Calculated properties

Q: What does TASK on r2SCAN geometries give for 3C-SiC (F-43m) with Te on 3.12% of the Si sites (1.5×10²¹ cm⁻³) (periodic array of neutral dopants, at the undoped r2SCAN lattice, site symmetry -43m, no spin-orbit coupling) (remark: not checked against measurements; another form is close in energy, and other methods may prefer it)?
A: The height of the Fermi level above the conduction band bottom in the undoped crystal with the same free-electron density and a uniform neutralising background is 1.041 eV.

Q: What does ωB97M-V//ωB97X-D3(BJ) give for the gas-phase dissociative ionization e⁻ + Si(CH2tBu)Cl3 → Si(CH2tBu)Cl2⁺ + Cl + 2 e⁻ (remark: not checked against measurements)?
A: The thermochemical onset at 0 K is 11.56 eV.

Q: What does r2SCAN give for an O atom (bonded to 2 In and 1 Ga; 3.05 Å from the defect) at an O vacancy holding two H (charge +2; as one H on metal and a hydroxyl; the missing O was bonded to 2 In, 1 Ga and 1 Zn; nearest metals Ga at 1.8 Å, In at 2.2 Å, Zn at 2.5 Å, In at 2.5 Å and In at 3.6 Å) in amorphous phase of In-Ga-Zn-O with 2:3:1 cation stoichiometry (remark: not checked against measurements; a learned potential made the glass; without the cell's charged background, about 0.2 eV higher per unit of positive charge; with the core hole its sign may differ)?
A: The initial-state oxygen 1s core-electron binding energy minus its mean value in the film without defects is -0.61 eV and the initial-state chemical shift of the O 1s XPS binding energy from the same atom's defect-free value is 0.07 eV.

Task: estimate the transition-state theory on optB88-vdW//r2SCAN+rVV10 result for the reaction Ru(cymene)(chd) → C16H21Ru* + H* (by C-H scission; Ru(cymene)(chd) = (1,3-cyclohexadiene)(p-cymene)ruthenium) on amorphous WO3 with 4.1 OH per nm² (a model of tungsten's native oxide) (1.46 nm² cell, gas at 10 Pa) (remark: r2SCAN+rVV10 missed its lab check on sticking probabilities; a lower path may exist; an electron probably moves on adsorption; one patch of a glass that a learned potential made; the adsorbed molecule is an ion; the product can fall back, so it assumes a further step that takes 1 s; with estimated vibrations).
Answer: log10(r$_{net}$ / s⁻¹) per site at 150 °C, competing reactions neglected -16.3, log10(r$_{net}$ / s⁻¹) per site at 250 °C, competing reactions neglected -15.0, log10(r$_{net}$ / s⁻¹) per site at 350 °C, competing reactions neglected -15.2 and log10(r$_{net}$ / s⁻¹) per site at 450 °C, competing reactions neglected -15.2

Task: estimate the PBEsol result for interstitial H in a stack of monoclinic HfO2(010) between Pt(111) electrodes (1.7 Å from the electrode's outer plane at interface 1, 9.4×10¹³ per cm²) (remark: one site in one model; not checked against measurements).
Answer: formation energy at the metal gate Fermi level, chemical potential from H$_{2}$ molecules -0.40 eV

Q: What does r2SCAN+rVV10 give for Ca-doped m-HfO$_{2}$ (P21/c), 9.38 cat% Ca, with 4.69% compensating O vacancies (fully relaxed, single Hf$_{29}$Ca$_{3}$O$_{61}$ SQS)?
A: The β is 98.7 degrees and the cell volume divided by the number of cation sites is 34.82 Å³.

Task: estimate the rev-vdW-DF2 on r2SCAN+rVV10 geometries result for the reaction Si-O + NH3 → Si-NH2 + H-O of one molecule with one Si-O bond in amorphous SiO$_{2}$ with one OH group per six Si atoms (Si$_{36}$O$_{75}$H$_{6}$ model) (lowest located in a site search for this bond type) (remark: barely checked against measurements; the glass is a bond-switching model; probably about 0.2 eV too low, to judge by coupled cluster on molecules).
Answer: TS energy (relative to the isolated molecule and bare glass) 0.30 eV

Q: What does r2SCAN+rVV10 give for a vacancy of Hf beside a vacancy of S in free-standing monolayer 1T-HfS2 (remark: one charge is never the lowest in HSE06 (negative U); such values missed their lab check)?
A: The trap level E$_{t}$ − E$_{v}$ (+2/+1) is 0.48 eV, the trap depth E$_{c}$ − E$_{t}$ (+2/+1) is 1.15 eV, the defect level ε(+2/+1) with respect to the vacuum level is -6.23 eV, the trap level E$_{t}$ − E$_{v}$ (+1/0) is -0.12 eV, the trap depth E$_{c}$ − E$_{t}$ (+1/0) is 1.74 eV and the defect level ε(+1/0) with respect to the vacuum level is -6.83 eV.

Q: What does optB86b-vdW on r2SCAN geometries give for Ag diffusion by exchange with a vacancy in RuAl (Pm$\bar{3}$m) (substitutional on the Ru site, paired with V_Ru) (remark: not checked against measurements)?
A: The vacancy–solute binding energy, positive for attraction is 0.19 eV.

Task: estimate the r2SCAN with HSE06 band edges result for Br$_{\mathrm{C}}$ in C (Fd$\bar{3}$m) (each chemical potential set to the energy per atom of the pure element) (remark: not converged with the cell's size; not checked against measurements).
Answer: midgap formation energy 18.40 eV and thermodynamically stable charge state at E$_{F}$ = E$_{VBM}$ + E$_{g}$/2 1 e

Q: What does ωB97M-V//ωB97X-D3(BJ) give for the gas-phase dissociation SnMe3(SiCl3)⁻ → SnMe2(SiCl3)⁻ + CH3 (remark: not checked against measurements)?
A: The E$_{diss}$ at 0 K is 0.83 eV.

Task: estimate the transition-state theory on r2SCAN+rVV10 result for HfCl4 adsorbed on a full inhibitor layer of aniline (bound by aniline → C6H6N* + H*; 4.5 per nm²), less one molecule per cell, on clean C54-TiSi$_{2}$(001) (supercell area of 1.57 nm²) (remark: not checked against measurements; the slab has a lower form; with estimated vibrations).
Answer: activation energy for molecular desorption from the Arrhenius equation at 250 °C 0.65 eV, log10(A$_{des}$ / s⁻¹) for molecular desorption at 250 °C 17.6, base-10 logarithm of the rate constant for desorption of the intact molecule in s⁻¹ at 150 °C 9.9, base-10 logarithm of the rate constant for desorption of the intact molecule in s⁻¹ at 250 °C 11.4 and base-10 logarithm of the rate constant for desorption of the intact molecule in s⁻¹ at 350 °C 12.4

Task: estimate the HSE06 on r2SCAN geometries result for a Ga atom (bonded to 5 O; 2.60 Å from the defect) at an O vacancy (charge 0; the missing O was bonded to 3 In and 1 Ga; nearest metals In at 2.0 Å, In at 2.1 Å, In at 2.3 Å, Ga at 2.6 Å and In at 3.5 Å) in amorphous phase of In-Ga-Zn-O with 5:1:3 cation stoichiometry (remark: such values missed their lab check; a learned potential made the glass; it may ionize in a larger cell).
Answer: ⁷¹Ga quadrupole coupling constant (C_Q) 25.0 MHz

Task: estimate the B2GP-PLYP-D3(BJ)//ωB97X-D3(BJ) result for the gas-phase dissociation MoO2Cl2(NHMe2) → MoO2Cl(NHMe2) + Cl (remark: not checked against measurements).
Answer: bond dissociation energy (BDE) at 0 K 3.58 eV

Q: What does HSE06 on r2SCAN geometries give for one excess Ru atom in hydrogenated a-Si with 10% H (net charge 0, mean of per-cell minimum-energy sites) (remark: not checked against measurements; a learned potential made the glass; the glass settled further in some cells)?
A: The solution energy (atomic Ru reference) is -6.30 eV.

Q: What does r2SCAN+rVV10 give for NO adsorbed on the α-quartz SiO$_{2}$ (0001) surface (9.7 geminal silanols nm⁻²) (undissociated, 0.70 molecules/nm²)?
A: The distortion energy of the surface on adsorption is 0.00 eV, the energy cost of distorting the adsorbate from its free geometry to its adsorbed geometry is 0.00 eV, the adsorbate-surface interaction energy relative to the deformed fragments is -0.18 eV, the nonlocal correlation contribution to the adsorption energy (dispersion) is -0.09 eV, the change in zero-point energy upon adsorption is 0.02 eV and the harmonic wavenumber of the highest-frequency adsorbate mode is 1959 cm-1.

Task: estimate the PBEsol ΔSCF on r2SCAN+rVV10 geometries result for an N atom (in C8H25N4Ti, which has no bond to the surface; bonded to H, 2 C and Ti) of reacted Ti(NMe2)4 (turned into C8H25N4Ti (with H from the slab, with no bond to the surface)) on Ru(0001)-(1×1)-H with H in all fcc hollows (surface coverage 0.99 nm⁻²) (remark: its lab check passed, but had no case like this; other products may be lower; the hole is probably overscreened in this small cell; a charge-transfer final state, so the main line may lie higher).
Answer: N 1s binding energy (referenced to the Fermi level, calibrated to one measured line) 400.79 eV

Q: What does r2SCAN + Boltzmann transport give for Pt$_{2}$Al$_{3}$ (P$\bar{3}$m1) (remark: this method missed its lab check)?
A: The ρ$_{ph}$ along the a axis at 373 K is 6.59 micro-ohm cm, the ρ$_{ph}$ along the c axis at 373 K is 12.0 micro-ohm cm and the average electrical resistivity over crystal directions at 373 K, phonon scattering only is 7.76 micro-ohm cm.

Q: What does HSE06 give for the Σ11 (995)/(-3 -3 13)[1-10] asymmetric tilt grain boundary in diamond-cubic Si (remark: not checked against measurements)?
A: The σ$_{GB}$ (grain boundary energy) is 0.761 J m⁻².

Task: estimate the r2SCAN molecular dynamics result for a recoiling C atom in SiC (F-43m) (bonded to 4 Si, 184-atom cell at 0 K, kicked about 3° off [100], 52° from pointing at a bonded neighbour, on a line that passes 0.2 Å from the C atom 4.3 Å ahead, one trajectory after a recoil of 18.8 eV).
Answer: PE at 271.61 fs, referenced to the perfect lattice 13.96 eV

Task: estimate the r2SCAN+rVV10 result for the reaction O-H* + Hf(NMe2)4 → O-Hf(NMe2)3* + HNMe2 (Hf(NMe2)4 = tetrakis(dimethylamido)hafnium) at a full inhibitor layer of hexafluoroacetylacetone (enol) (bound by Hhfac + OH* → C5HO2F6* + H2O; 2.5 per nm²) on amorphous HfO2 with 6.7 OH per nm² (1.19 nm² cell) (remark: not checked against measurements; a surface atom is drawn up, over an unknown barrier; one patch of a glass that a learned potential made).
Answer: ΔE, separated reactants → adsorbed products 0.62 eV and net reaction energy with reactants and products at infinite separation 0.49 eV

Q: What does optB88-vdW//r2SCAN+rVV10 give for MoO2Cl2 adsorbed on a full inhibitor layer of pivalic acid (bound by tBuCOOH + OH* → C5H9O2* + H2O; 3.6 per nm²) on OH-terminated amorphous Al$_{2}$O$_{3}$ (7.2 OH nm⁻²) (supercell area of 1.11 nm²) (remark: not checked against measurements; one patch of a glass that a learned potential made; the slab has a lower form)?
A: The molecular adsorption energy (negative if bound) is -0.42 eV.

Task: estimate the optB88-vdW//rev-vdW-DF2 result for the reaction CH3C(N)CHO* → CH3C(CH)N* + O* on Cu(111) (remark: not checked against measurements).
Answer: Δ$_{r}$E for separately adsorbed species 1.05 eV

Q: What does B2GP-PLYP-D3(BJ)//ωB97X-D3(BJ) give for the gas-phase dissociative ionization e⁻ + CH2=NH → H2CN + H⁺ + 2 e⁻ (parent molecule: methanimine) (remark: this method's mean absolute error is over its lab check's limit)?
A: The thermochemical onset at 0 K is 17.23 eV.